LaCaCsTe3 in Cmcm, #63 by r2SCAN → ΔHf -1.7 eV per atom
β-barium tetraborate by r2SCAN+rVV10 → ΔHf -2.9 eV per atom